Formula & Space group & Functional & Result \\
\hline
BeBrCl & Ima2, No. 46 & rev-vdW-DF2 & atomic volume 24.1 Å³/atom \\
Ti$_3$SrBa$_2$O$_9$ & Amm2, No. 38 & DFT-PBE & calculated maximum gap around the Fermi energy 2.081 eV; calculated energy gap between occupied and unoccupied states 2.081 eV \\